Simulation summary

| crystal | space group | case | theory | remark | result |
|---|---|---|---|---|---|
| amorphous In-Ga-Zn-O (In:Ga:Zn = 4:1:1) | - | O atom (bonded to 3 In and 1 Zn; 3.20 Å from the defect) at interstitial H (charge +1; as a hydroxyl; nearest metals Ga at 2.5 Å, In at 2.5 Å, In at 2.5 Å, Zn at 2.7 Å and In at 3.3 Å) | LAK on r2SCAN geometries | such values missed their lab check; a learned potential made the glass | nuclear quadrupole coupling constant C_Q of ¹⁷O -1.28 MHz |
| CO-precovered Rh(111) (6.0 CO per nm²) with adsorbed RhCl(CO) | - | 1.01 nm² surface supercell | r2SCAN+rVV10//rev-vdW-DF2 | the same calculation in rev-vdW-DF2 missed its lab check on clean surfaces; the slab's lower magnetic state isn't used | ΔEf (vs. Rh(s), CH4(g), H2O(g), HCl(g), H2(g)) 0.68 eV; weakening of adsorption relative to the clean surface (positive if weaker) 0.31 eV |
| amorphous In-Ga-Zn-O (In:Ga:Zn = 2:1:1) | - | O atom (neighbours Zn at 1.95 Å (which has 4 O), Zn at 2.01 Å (4 O), In at 2.04 Å (4 O), Zn at 2.34 Å (5 O); 3.06 Å from the defect) at an O vacancy (charge 0; the missing O was bonded to 3 In and 1 Zn; nearest metals Zn at 1.7 Å, In at 2.1 Å, In at 2.1 Å, In at 2.6 Å and In at 3.5 Å), spectral broadening 1 eV, measured ZnO peak used as the energy calibration standard | LAK with a full core hole on r2SCAN geometries | such values missed their lab check; a learned potential made the glass | O K-edge absorption onset at a cross section of 0.25 Mb 531.08 eV; spectral centroid Ec of the oxygen K-edge absorption in the range 528 to 548 eV 538.26 eV; O K-edge XAS peak position (1st of 2 peaks) 534.6 eV; O K-edge absorption peak energy (2nd of 2 peaks) 540.2 eV |
| antimony-doped ZrO2 in the polar Pca2_1 phase, Sb on 6.25% of cation sites with compensating V_O on 1.56% of O sites | - | unstressed, one Zr30Sb2O63 SQS, +P to −P along the lowest unconstrained path located, 32 f.u. switched | PBEsol | not checked against measurements | polarization switching barrier 32.8 meV per formula unit |
| InGaZnO4 (amorphous, low density, 5.53 g/cm³) | - | O atom (bonded to 1 Ga and 3 Zn at 1.86 to 2.08 Å), no defects, quench #5 | LAK on r2SCAN geometries | such values missed their lab check; a learned potential made the glass; the sign means little, as η is near 1 | nuclear quadrupole coupling constant C_Q of ¹⁷O 2.29 MHz |
| hexagonal ruthenium metal | P63/mmc | migration of a substitutional Al impurity atom into a neighboring V_Ru, d = 2.64 Å, Δ(x, y, z) = (0.33, 0.67, 0.5) in fractional coordinates | LAK + a wind-force scattering model | the same calculation in r2SCAN missed its lab check; its sign is often wrong in transition metals | electron-wind parameter K = ρZ_wind for I ∥ jump vector, counted negative when the wind drives the atom along the electron flow 69 μΩ cm |
| wurtzite GaN with Sc on 50% of the cation sites | - | (0001) film at -1% biaxial strain, one quasi-random Ga24Sc24N48 cell, uniform polarization reversal through the layered hexagonal structure | PBEsol | - | half the switched polarization along c 108.5 μC/cm2 |
| reaction TiCl2(OH)(g) + e⁻ → TiCl(OH)⁺(g) + Cl⁻(g) + e⁻ | - | - | CCSD(T)//ωB97X-D3(BJ) | not checked against measurements | thermochemical threshold at 0 K 8.72 eV |
| one H atom on free-standing graphene with a six-atom hole (one ring) | - | at its landing site | HSE06-D3(BJ) on r2SCAN+rVV10 geometries | - | total m_spin 1 μ_B; size of the largest atomic moment that opposes the main one (in its PAW sphere) 0.57 μB; size of the largest atomic moment (in its PAW sphere) 0.58 μB |
| thermal ALD of CoAl on Al/Co-terminated CoAl(110) from Co(acac)2, then Al(C2H5)3 | - | doses: 10 Pa for 2 s then 100 Pa for 10 s, with 5 s purges, acac: acetylacetonate | a mean-field microkinetic model on r2SCAN+rVV10//rev-vdW-DF2 (worse than guessing on published processes) | this model missed its lab check; the model has no sink for the precursor's carbon, so any that stays limits growth; the precursor may be bound too weakly, as this method favours another spin; the slab's lower magnetic state isn't used; no growth of CoAl, with solid Al2O3 favoured; that may be false, as this functional puts deposition too far uphill; not yet steady | net Al atom uptake per ALD cycle at 200 °C 0.023 atoms/nm²; net Co atom uptake per ALD cycle at 200 °C 0.00 atoms/nm² |
| cubic nickel disilicide | Fm-3m | suspended (111)-oriented film, 1.86 nm in thickness,, 18 atomic planes, both surfaces ending in Si 0.78 Å above the adjacent Ni plane as cut | r²SCAN | this method missed its lab check on elements' work functions | workfunction ϕ 4.67 eV |
| initially clean (100) surface of TiN after 2.8 N per nm² have each been replaced by 3 Cl | - | surface unit cell of 0.71 nm² | r2SCAN+rVV10 | a rebuilt layer, which a real surface needn't reach | mean net atomic charge (Bader) before modification, surface Ti that gains 1 added Cl neighbours 1.83 e; final-state mean Bader charge of surface titanium bonded to 1 added Cl 1.78 e; mean interatomic distance, prior to modification, along the Ti–N back bonds that stay intact, for surface Ti binding 1 added Cl 2.092 angstrom; average backbond length to N after the modification for surface Ti bound to 1 of the added Cl (intact backbonds only) 2.077 angstrom |